Simulation summary

Ir(CH2CHCH2)2 adsorbed on Si-terminated IrSi(011) (axes b < a < c) by rev-vdW-DF2 => minimum adsorbate–surface Ir–Si distance 2.33 Å, shortest bond from adsorbate Ir to surface Ir 2.78 Å, minimum adsorbate–surface C–Si distance 1.88 Å, minimum adsorbate–surface C–Ir distance 2.23 Å, longest C-C bond length in the adsorbate 1.53 Å, longest iridium-carbon bond length in the adsorbate 2.23 Å